Computed values

1T-VS$_{2}$ (P-3m1, trigonal), substitutional tellurium impurity at the vanadium site, 1/9 substitution / MACE-MPA-0 (machine-learned potential) (remark: doubtful: it includes the strain energy of another functional's geometry) / substitution energy: 3.4 eV
Rh$_{2}$Pt (Pnma, orthorhombic) / LDA (remark: doubtful: it includes the strain energy of another functional's geometry) / energy of formation: 0.0 eV/atom
Hf4Zr2S3 (P-1) / PET-MAD-S 1.6 (machine-learned potential) / energy of formation: -1.2 eV/atom
Y$_{4}$CTe$_{2}$ (C2/m, monoclinic) / MS-PBEl (remark: doubtful: it includes the strain energy of another functional's geometry) / energy of formation: -1.0 eV/atom
Cs2NaMnH6 (P-3m1), neutral Cs vacancy, 30-atom cell / GAM / net spin moment of the cell: 11 μB / largest spin moment on one atom: 3.644 μB
Au$_{4}$In$_{4}$Bi$_{3}$Sb (Cm, monoclinic), neutral gold vacancy (next to 4 Bi, 3 In and 1 Sb), 36-atom cell, chemical potentials of the pure elements / PBEsol / defect formation energy: 0.6 eV
Sc3Pd2 (P4/mbm), (100) surface, 10.9 Å film / HSE12 (remark: doubtful: it includes the strain energy of another functional's geometry) / surface energy: 1.5 J/m2
Sr3Ta2TiO9 (P-3m1), neutral O vacancy (next to 1 Ta and 1 Ti), 30-atom cell, from the pure elements / PBEsol / defect formation energy: 6.5 eV
Ba4Bi2O (P21/m), neutral Bi vacancy (8-fold site), 28-atom cell / r2SCAN+D3(BJ) (remark: doubtful: the result may have an error that comes from the set-up or the analysis) / largest spin moment on one atom: 0.024 μB
Zr$_{5}$Sn$_{3}$P (P6$_{3}$/mcm, hexagonal), substitutional lead impurity at the tin site, 1/12 substitution / r2SCAN+rVV10 / substitution energy: 0.7 eV
(11-20) PtCu$_{2}$ surface (P-3m1, trigonal), d$_{slab}$ = 4.0 Å / r2SCAN / mean distance to the nearest neighbour: 2.500 Å / distance between the film's outermost nuclei: 2.637 Å / shortest distance between two atoms: 2.349 Å
NbMo$_{3}$S$_{2}$Se$_{6}$ (Cm, monoclinic) / mBEEF / density of states within about 0.4 eV of the Fermi level: 0.280 states/eV per atom